Calculated properties

* As2LiO6Ta (space group C2): DFT-r2SCAN effective hole mass along a direction tilted 17° from the normal to the a–b plane 2.8 m₀, effective hole mass along a direction 17° from the a axis 4.2 m₀, b-axis hole effective mass 6.3 m₀
* K2MnU3O12 (space group R-3m): r²SCAN+U effective mass of holes in the a–b plane 7.5 m₀, hole mass parallel to the c-axis 1.6 m₀